Simulation summary

At the the RPA on the volume (on r²SCAN's orbitals) level, Li3AgCl4 [Pmn21] shows a volume by the RPA of 21.42 Å³ per atom.
According to DFT (r2SCAN), the (10-1) surface of K2AgF4 [P21/c] has a surface energy of 0.28 J/m².
At the DFT (r2SCAN) level, antiperovskite Y3TlC [Pm-3m] shows a density of 6.78 g/cm³, an energy above competing phases of -163 meV/atom, a cohesive energy of 5.05 eV/atom and a states at Fermi level of 0.06 per eV per atom.
At the r²SCAN+rVV10 level, HgTe [F-43m, cubic] shows a density of 7.84 g/cm³, an energy above competing phases of -157 meV/atom, a cohesive energy of 1.78 eV/atom and a states at Fermi level of 0.00 per eV per atom. Experiment gives HgTe (F-43m) a density of 8.09 g/cm³ (cubic) and a cohesive energy of 1.64 eV per atom.
At the DFT (r2SCAN) level, BeCa2Si2O7 [P-421m, tetragonal] shows a largest coupling of a shear thickness vibration of 6.0 %, a largest transverse coefficient e31,f of a clamped film of 0.59 C/m² and a largest harvesting figure e31,f²/ε of 4.6 GPa.
At the DFT (r2SCAN) level, skutterudite CoP3 shows a density of 4.44 g/cm³, an energy above competing phases of -122 meV/atom, a cohesive energy of 4.23 eV/atom and a states at Fermi level of 0.01 per eV per atom. As measured, it has a density of 4.41 g/cm³ (skutterudite, 298 K, X-ray density).
At the r²SCAN+rVV10 level, K4Mg3H10 [I4/mmm] shows a bulk modulus of 32 GPa.
At the DFT (r2SCAN) level, Mg2Al2Se3S2 [P-3m1] shows a shear modulus of 18 GPa and a Young's modulus of 45 GPa.